DFT results

When Na2Mg(CO3)2 (R-3) is calculated with PBE+D3, the calculated direct band gap is 4.67 eV.